Simulation summary

MnAlW2O8 [P-1] | r2SCAN+U | m<sub>e</sub>* (4° from [1−10]) 5.2 m₀ | m<sub>e</sub>* (10° from [110]) 6.2 m₀
rhombohedral U<sub>2</sub>SeS [R-3m] | r²SCAN | plasma frequency ω<sub>p</sub> 1.49 eV | r.m.s. Fermi speed 1.97 ×10⁵ m/s | ρλ 46.3 ×10⁻¹⁶ Ω m² | lowest plasma frequency ω<sub>p</sub> 1.20 eV | largest principal value of ω<sub>p</sub> 1.61 eV | ρλ along the most favorable axis 39.4 ×10⁻¹⁶ Ω m²
La5Y3O12 [I212121] | r2SCAN with spin–orbit coupling | band gap E<sub>g</sub> including spin-orbit coupling (r2SCAN) 3.62 eV
triclinic C<sub>32</sub>H<sub>30</sub>N<sub>4</sub>O<sub>4</sub> [P-1] | r2SCAN+rVV10 shifted to the HSE06 gap | n at 589 nm along the indicatrix axis 36° from the crystallographic c axis 1.68 | RI at 589 nm (vibration direction 50° from b) 1.75 | 589 nm refractive index along an indicatrix axis inclined at 28° to a 1.79